Computed values

When BaSrGe [F-43m] is calculated with LC-ωPBE, the computed bandgap is 4.55 eV.